{"compound": "orthorhombic InAl4AsSb2P2", "space_group": "Imm2, #44", "method": "GGA-PBEsol", "harmonic average of the effective mass of holes over crystal directions [m₀]": 0.311, "energy of mixing ΔE_mix (reference states: InAl4AsSb4 and InAl4AsP4, both in space group Imm2) [meV/atom]": 38.01}
{"compound": "(100)-oriented tetragonal YPdBi2 surface", "space_group": "P4/nmm, #129", "system": "6.9 Å thick", "method": "r²SCAN", "specific surface energy [J m-2]": 0.78}
{"compound": "cubic ZnHg3Te4", "space_group": "P-43m, #215", "method": "GGA-PBEsol", "cell volume per atom [Å^3/atom]": 32.7}
{"compound": "TaZn3", "space_group": "P63/mmc", "system": "(0001) surface, 6.7 Å film", "method": "optB86b-vdW", "remark": "doubtful: it includes the strain energy of another functional's geometry", "specific surface energy [J m-2]": 2.03}
{"compound": "monoclinic Ga5AlN3P3", "space_group": "Cm, #8", "method": "r2SCAN+D3(BJ)-ATM", "computed largest eigenvalue gap in the neighborhood of the Fermi level [eV]": 0.477, "computed E_gap (HOMO-LUMO) [eV]": 0.477}
{"compound": "rhombohedral Ti2FeCoSb2", "space_group": "R3m, #160", "method": "r2SCAN+rVV10", "remark": "doubtful", "average DOS within approximately ±0.4 eV of the Fermi level [states/eV per atom]": 0.435, "spin polarisation in the vicinity of the Fermi level [%]": -66.44, "largest atomic spin magnetic moment [μ_B]": 1.823}
{"compound": "Ba2InReO6", "space_group": "Fm-3m", "system": "Pd substituting for In, 1 in 4", "method": "r²SCAN", "cell length a [Å]": 8.280, "⟨dNN⟩ (dopant site, 6-fold coordination) [Å]": 2.352, "relative variation of the volume per atom [%]": 1.268}
{"compound": "Ti2Sn", "system": "(10-10) film, about 8 Å thick, with Ga for the outermost Sn", "method": "GGA-PBEsol", "E_vac − EF [eV]": 3.94}
{"compound": "cubic CaMgAg4", "space_group": "F-43m, #216", "system": "Cd_Mg, 1 of 4 replaced", "method": "r²SCAN", "substitution energy [eV]": -0.03}
{"compound": "hexagonal HfAgZn", "space_group": "P-62m, #189", "system": "Vac_Ag⁰ (next to 2 Ag, 3 Hf and 6 Zn), simulation box of 27 atoms", "method": "r²SCAN", "mean radial displacement of the defect's first coordination shell (positive outward) [Å]": -0.178, "maximum host-atom displacement [Å]": 0.694}
{"compound": "rhombohedral NaBa3BiO6", "space_group": "R-3c, #167", "system": "N_O, 1 of 24 replaced", "method": "r²SCAN", "computed largest eigenvalue gap in the neighborhood of the Fermi level [eV]": 1.355, "computed E_gap (HOMO-LUMO) [eV]": 1.355}
{"compound": "monoclinic Rb3TlLa2In2O8", "space_group": "C2/m, #12", "method": "MACE-MPA-0 (machine-learned potential)", "cell volume per atom [Å^3/atom]": 18.2}